First-principles data

Compound	System	Functional	Remark	Reverse activation barrier from the adsorbed product [eV]
reaction cyclo[C(C)CCHC(CC)CHCH]* → CCHC(CC)CHCHCC* on Ru(0001) precovered with 9.8 O per nm²	periodic surface cell of 1.02 square nanometres	r2SCAN+rVV10//rev-vdW-DF2	the same calculation in rev-vdW-DF2 missed its lab check on clean surfaces' barriers; the layer rearranges into a higher form than its reference, and a lower one may exist; an adsorbed state may be short-lived	0.91